Computed values

Q: What does transition-state theory on HSE06-D3(BJ)//r2SCAN+rVV10 give for the reaction [C4H10O2Si]H* + Hf(NMe2)4 → [C4H10O2Si]Hf(NMe2)3* + HNMe2 (Hf(NMe2)4 = tetrakis(dimethylamido)hafnium) at a full inhibitor layer of butyltrihydroxysilane (bound by Si(nBu)(OH)3 + H* → SiC4H11O2* + H2O; 2.8 per nm²), less one molecule per cell, on amorphous SiO2 with 4.1 OH per nm² (1.45 nm² cell, gas at 10 Pa) (remark: not checked against measurements; from a constrained structure, not a true saddle; one patch of a glass that a learned potential made; the slab has a lower form; with estimated vibrations)?
A: The log10 of the net rate per site in s⁻¹ at 150 °C, for this reaction in the absence of competing ones is 4.1, the log10 of the net rate per site in s⁻¹ at 250 °C, for this reaction in the absence of competing ones is 3.4 and the log10 of the net rate per site in s⁻¹ at 350 °C, for this reaction in the absence of competing ones is 2.1.

Task: estimate the transition-state theory on r2SCAN+rVV10 result for the reaction MoO2Cl2 → MoOCl2* + O* at a full inhibitor layer of butanethiol (bound by BuSH → C4H9S* + ½ H2; 5.7 per nm²) on bare Ru(0001) (1.57 nm² cell, gas at 10 Pa) (remark: not checked against measurements; from a constrained structure, not a true saddle; the inhibitors move aside, over an unknown barrier; the product can fall back, so it assumes a further step that takes 1 s; the top may be a constrained point on the way into the layer; with estimated vibrations).
Answer: log10 of the net rate per site in s⁻¹ at 250 °C, for this reaction in the absence of competing ones -11.5, log10 of the net rate per site in s⁻¹ at 400 °C, for this reaction in the absence of competing ones -9.0 and log10 of the net rate per site in s⁻¹ at 550 °C, for this reaction in the absence of competing ones -8.2

Q: What does transition-state theory on ωB97M-V//r2SCAN+rVV10 give for the reaction Si-H* + BuSH → Si-SBu* + H2 (BuSH = butanethiol) on β-Si$_{3}$N$_{4}$(0001) with 6.0 Si-H/nm² and 6.0 NH/nm² (in-plane cell area 1.50 nm², pressure of the gas 10 Pa) (remark: r2SCAN+rVV10 missed its lab check on sticking probabilities)?
A: The log10 of the net rate per site in s⁻¹ at 150 °C, for this reaction in the absence of competing ones is -21.2, the log10 of the net rate per site in s⁻¹ at 250 °C, for this reaction in the absence of competing ones is -17.3, the log10 of the net rate per site in s⁻¹ at 350 °C, for this reaction in the absence of competing ones is -14.6 and the log10 of the net rate per site in s⁻¹ at 450 °C, for this reaction in the absence of competing ones is -12.7.

Task: estimate the transition-state theory on r2SCAN+rVV10 result for the reaction O-[C4H12NSi]* + HfCp2Cl2 → O-Hf(C5H5)2Cl* + [C4H12NSi]Cl (HfCp2Cl2 = dichlorobis(cyclopentadienyl)hafnium) at a full inhibitor layer of bis(dimethylamino)dimethylsilane (bound by SiMe2(NMe2)2 + H* → SiC4H12N* + C2H7N; 1.7 per nm²), less one molecule per cell, on amorphous HfO2 with 6.7 OH per nm² (1.19 nm² cell, gas at 10 Pa) (remark: not checked against measurements; an unconfirmed saddle; one patch of a glass that a learned potential made; with estimated vibrations).
Answer: log10 of the net rate per site in s⁻¹ at 150 °C, for this reaction in the absence of competing ones -16.6, log10 of the net rate per site in s⁻¹ at 250 °C, for this reaction in the absence of competing ones -12.8 and log10 of the net rate per site in s⁻¹ at 350 °C, for this reaction in the absence of competing ones -10.8